Calculated properties

junction between CdSeTe (87.5% Te) and MgTe grown on CdTe(001)
functional: HSE06+SOC
electron barrier from the first layer into the second: 1.165 eV
hole barrier from the first layer into the second: 0.628 eV
computed first layer's gap: 1.141 eV
computed second layer's gap: 2.935 eV

largely disordered HfIr on amorphous Al2O3
functional: r2SCAN with HSE06 band edges
remark: a learned potential made the glass; doubtful
hole barrier: 4.457 eV